First-principles data

bismuth oxysulfide (Bi₂O₂S) (I4/mmm, No. 139) by r²SCAN → density 9.03 g/cm³, energy above competing phases -25 meV/atom, cohesive energy 3.68 eV/atom
CoFeS4 (P21/c) by r²SCAN → density 4.94 g/cm³, energy above competing phases 20 meV/atom, cohesive energy 4.00 eV/atom, states at Fermi level 0.25 per eV per atom
trimolybdenum silicide (Mo₃Si) (P4₂/nbc, No. 133) by r²SCAN → density 8.81 g/cm³, energy above competing phases 117 meV/atom, cohesive energy 5.60 eV/atom, states at Fermi level 0.50 per eV per atom; vs expt.: Mo3Si (A15, Pm-3n): density 8.97 g/cm³ (from lattice constants, X-ray)
NiY₄S₃ (Pm3̄m, No. 221) by r²SCAN → density 4.95 g/cm³, energy above competing phases 88 meV/atom, cohesive energy 5.48 eV/atom, states at Fermi level 0.77 per eV per atom